First-principles data

Crystal & Symmetry & Case & Theory & Remark & Result & measured \\
\hline
chalcopyrite ZnGeP$_2$ & - & Si substituting for P (SiP) & the study of a defect in HSE06 (with r²SCAN's lattice and size correction) & - & defect's donor level by HSE06, below the conduction-band bottom 1.90 eV; defect's acceptor level by HSE06, above the valence-band top 0.53 eV; defect's deepest level by HSE06, from the nearer band edge 0.53 eV & - \\
Be$_3$Hf$_2$Na & R$\bar{3}$m, rhombohedral & - & DFT-r2SCAN & - & formation energy 0.0 eV per atom & - \\
ordered In$_{0.25}$Al$_{0.75}$Sb & I$\bar{4}$2m, tetragonal & - & HSE06+D3 & - & formation energy -0.2 eV per atom & - \\
Ni$_2$WP$_4$ & P$\bar{6}$m2, hexagonal & - & DFT-r2SCAN & - & magnetic moment 0.0 μB per atom & - \\
ZnTi$_2$Zr$_3$Sb$_3$ & P6$_3$/mcm, hexagonal & - & r²SCAN+rVV10 & - & formation energy -0.7 eV per atom & - \\
tetragonal scheelite VBiO$_4$ & - & - & DFT-HSE06 & - & calculated least direct gap 3.49 eV; density 7.08 g/cm³; energy above competing phases 25 meV/atom & VBiO4 (pucherite, Pbcn): density = 6.57 g/cm³ (calculated from X-ray cell) \\
HfPbSr$_2$Si$_2$O$_{10}$ & P$\bar{1}$, triclinic & - & DFT-HSE06 & - & calculated least direct gap 4.27 eV & - \\
ordered ZnTe$_{0.5}$Se$_{0.5}$ & R3m, rhombohedral & - & DFT-r2SCAN & - & bulk modulus 56 GPa & - \\
B2 IrSc & - & - & DFT-r2SCAN & - & shear modulus 79 GPa; Young's modulus 206 GPa & - \\
SrSi$_4$O$_9$ & P$\bar{6}$c2, hexagonal & - & DFT-HSE06 & - & calculated least direct gap 6.57 eV & - \\
(21$\bar{3}$4) Ti$_3$Sr$_4$GeO$_{12}$ surface & R$\bar{3}$m, rhombohedral & - & DFT-r2SCAN & - & surface energy 1.5 J/m² & - \\
DyBO$_3$ & R$\bar{3}$c, rhombohedral & - & DFT-HSE06 & 4f levels left out & calculated band gap 6.9 eV & - \\